Calculated properties

layer of C adatoms on the (111) surface of Ir, lateral cell area: 1.03 nm² by r²SCAN+rVV10//rev-vdW-DF2 → average formation energy per adsorbate at a coverage of 11.6 nm⁻², relative to gas-phase CH4 and H2 2.66 eV, average formation energy per adsorbate at a coverage of 12.6 nm⁻², relative to gas-phase CH4 and H2 2.83 eV